crystal & space group & functional & minimum optical phonon frequency ω$_{min}$ at the Γ point (imaginary modes negative) [1/cm] \\
\hline
alpha-GeTe & R3m & r2SCAN & 105.9 \\